DFT results

DFT (PBEsol) gives L10 CdPt an elastic stiffness constant C13 of 149.5 GPa, an elastic stiffness constant C33 of 219.1 GPa, an elastic stiffness constant C44 of 76.14 GPa, a polycrystalline Poisson's ratio ν (Hill average) of 0.348, a polycrystalline longitudinal elastic wave velocity vl of 4.014 km/s and a S-wave velocity of the polycrystalline material of 1.937 km/s.